Ti2Pt2In (P4/mbm) by LAK -> optical reflectance for 589 nm light 55.80 %, absorption index k at 589 nm 3.380, refractive index at a wavelength of 193 nm 1.198, absorption index k at 193 nm 2.470